DFT results

Task: estimate the DFT-LDA result for orthorhombic Ag2Ir2Ca3SrN2 in #65 (remark: doubtful: it includes the strain energy of another functional's geometry).
Answer: E − E(Fmmm ordering) -10.58 meV per atom

Q: What does HISS give for monoclinic NpLi3S4 in #15 (remark: doubtful: it includes the strain energy of another functional's geometry)?
A: The E − E(Fmmm ordering) is 9.792 meV per atom.

Task: estimate the r²SCAN result for Cu3AgO4 in P2.
Answer: E − E(Fmmm ordering) 28.14 meV per atom

Q: What does MS-PBEl give for Zr2TiCo3Cu6 in Cmcm (remark: doubtful: it includes the strain energy of another functional's geometry)?
A: The E − E(Fmmm ordering) is -2.945 meV per atom.

Q: What does vdW-DF2 give for monoclinic NiCu3Ru2W2 in #8 (remark: doubtful: it includes the strain energy of another functional's geometry)?
A: The E − E(Fmmm ordering) is -2.696 meV per atom.

Task: estimate the r²SCAN result for orthorhombic In2Au4SbBi in #22 (remark: doubtful: it includes the strain energy of another functional's geometry).
Answer: E − E(Fmmm ordering) 1.644 meV per atom

Task: estimate the RPA@r²SCAN result for V2Pd in Cmcm.
Answer: E − E(Fmmm ordering) 27.87 meV per atom